DFT results

When a Mg₃Pt/a-HfO₂ gate stack is calculated with r2SCAN meta-GGA (remark: a learned potential made the glass; this method failed a lab check: effective work function on HfO₂), the gate electrode EWF is 3.31 eV. When an Os₃Hf/a-Al₂O₃ gate stack is calculated with r2SCAN meta-GGA (remark: a learned potential made the glass; this method failed a lab check: effective work function on HfO₂), the gate electrode EWF is 4.01 eV. When a Zn₃Ba/a-SiO₂ gate stack is calculated with r2SCAN meta-GGA (remark: a learned potential made the glass), the gate electrode EWF is 3.02 eV, the vacuum work function of the separated metal slab is 2.25 eV and the work of separation with slabs frozen at the interface geometry is 1.59 J m⁻². When a HfPt/a-Al₂O₃ gate stack is calculated with r2SCAN meta-GGA (remark: a learned potential made the glass; this method failed a lab check: effective work function on HfO₂), the gate electrode EWF is 3.95 eV. When La3Ba on amorphous SiO2 is calculated with r2SCAN meta-GGA (remark: a learned potential made the glass), the gate electrode EWF is 2.97 eV and the vacuum work function of the separated metal slab is 2.29 eV. We ran r2SCAN meta-GGA on a PtY/a-HfSiO₄ gate stack (remark: a learned potential made the glass; this method failed a lab check: effective work function on HfO₂) and found that its gate electrode EWF is 3.67 eV. When Sr3Pt on amorphous SiO2 is calculated with r2SCAN meta-GGA (remark: a learned potential made the glass), the gate electrode EWF is 2.89 eV and the vacuum work function of the separated metal slab is 2.57 eV. We ran r2SCAN meta-GGA on an Ir₃Bi/a-HfO₂ gate stack (remark: a learned potential made the glass; this method failed a lab check: effective work function on HfO₂) and found that its gate electrode EWF is 4.27 eV. When an Au₃Hf/a-HfO₂ gate stack is calculated with r2SCAN meta-GGA (remark: a learned potential made the glass; this method failed a lab check: effective work function on HfO₂), the gate electrode EWF is 3.86 eV. We ran r2SCAN meta-GGA on a Pt₃Cu/a-HfSiO₄ gate stack (remark: a learned potential made the glass; this method failed a lab check: effective work function on HfO₂) and found that its gate electrode EWF is 5.28 eV. We ran r2SCAN meta-GGA on a PtSn/a-HfO₂ gate stack (remark: a learned potential made the glass; this method failed a lab check: effective work function on HfO₂) and found that its gate electrode EWF is 4.43 eV. We ran r2SCAN meta-GGA on an AuOs/a-SiO₂ gate stack (remark: a learned potential made the glass) and found that its gate electrode EWF is 4.55 eV, its vacuum work function of the separated metal slab is 4.90 eV and its work of separation with slabs frozen at the interface geometry is 0.116 J m⁻². When a Sc/a-HfO₂ gate stack is calculated with r2SCAN meta-GGA (remark: a learned potential made the glass; this method failed a lab check: effective work function on HfO₂), the gate electrode EWF is 3.38 eV. We ran r2SCAN meta-GGA on an Al₃Tc/a-SiO₂ gate stack (remark: a learned potential made the glass) and found that its gate electrode EWF is 3.98 eV, its vacuum work function of the separated metal slab is 4.11 eV and its work of separation with slabs frozen at the interface geometry is 0.770 J m⁻². We ran r2SCAN meta-GGA on a CaPt/a-Al₂O₃ gate stack (remark: a learned potential made the glass; this method failed a lab check: effective work function on HfO₂) and found that its gate electrode EWF is 3.41 eV. When a Ba/a-HfO₂ gate stack is calculated with r2SCAN meta-GGA (remark: a learned potential made the glass; this method failed a lab check: effective work function on HfO₂), the gate electrode EWF is 3.30 eV. We ran r2SCAN meta-GGA on a CaPt/a-ZrO₂ gate stack (remark: a learned potential made the glass; this method failed a lab check: effective work function on HfO₂) and found that its gate electrode EWF is 3.63 eV. We ran r2SCAN meta-GGA on a Ru₃Ti/a-Al₂O₃ gate stack (remark: a learned potential made the glass; this method failed a lab check: effective work function on HfO₂) and found that its gate electrode EWF is 4.24 eV. We ran r2SCAN meta-GGA on Y on amorphous HfO2 (remark: a learned potential made the glass; this method failed a lab check: effective work function on HfO₂) and found that its gate electrode EWF is 3.31 eV. We ran r2SCAN meta-GGA on an Ir₃Be/a-HfSiO₄ gate stack (remark: a learned potential made the glass; this method failed a lab check: effective work function on HfO₂) and found that its gate electrode EWF is 4.89 eV. We ran r2SCAN meta-GGA on a Sb₃Ta/a-Al₂O₃ gate stack (remark: a learned potential made the glass; this method failed a lab check: effective work function on HfO₂) and found that its gate electrode EWF is 4.71 eV. We ran r2SCAN meta-GGA on a BeHf/a-Al₂O₃ gate stack (remark: a learned potential made the glass; this method failed a lab check: effective work function on HfO₂) and found that its gate electrode EWF is 3.58 eV. We ran r2SCAN meta-GGA on an Al/a-HfSiO₄ gate stack (remark: a learned potential made the glass; this method failed a lab check: effective work function on HfO₂) and found that its gate electrode EWF is 3.91 eV. When NbSr on amorphous Al2O3 is calculated with r2SCAN meta-GGA (remark: a learned potential made the glass; this method failed a lab check: effective work function on HfO₂), the gate electrode EWF is 3.29 eV. We ran r2SCAN meta-GGA on an Ir₃Ni/a-ZrO₂ gate stack (remark: a learned potential made the glass; this method failed a lab check: effective work function on HfO₂) and found that its gate electrode EWF is 4.77 eV. We ran r2SCAN meta-GGA on Y3Ir on amorphous Al2O3 (remark: a learned potential made the glass; this method failed a lab check: effective work function on HfO₂) and found that its gate electrode EWF is 3.42 eV. When MgPt on amorphous Al2O3 is calculated with r2SCAN meta-GGA (remark: a learned potential made the glass; this method failed a lab check: effective work function on HfO₂), the gate electrode EWF is 3.79 eV. When AlV on amorphous ZrO2 is calculated with r2SCAN meta-GGA (remark: a learned potential made the glass; this method failed a lab check: effective work function on HfO₂), the gate electrode EWF is 3.83 eV. When a TiSi₃/a-Al₂O₃ gate stack is calculated with r2SCAN meta-GGA (remark: a learned potential made the glass; this method failed a lab check: effective work function on HfO₂), the gate electrode EWF is 4.16 eV. When an IrNb/a-Al₂O₃ gate stack is calculated with r2SCAN meta-GGA (remark: a learned potential made the glass; this method failed a lab check: effective work function on HfO₂), the gate electrode EWF is 4.09 eV. We ran r2SCAN meta-GGA on a Rh₃Al/a-ZrO₂ gate stack (remark: a learned potential made the glass; this method failed a lab check: effective work function on HfO₂) and found that its gate electrode EWF is 4.43 eV. When an Ir₃La/a-ZrO₂ gate stack is calculated with r2SCAN meta-GGA (remark: a learned potential made the glass; this method failed a lab check: effective work function on HfO₂), the gate electrode EWF is 3.84 eV.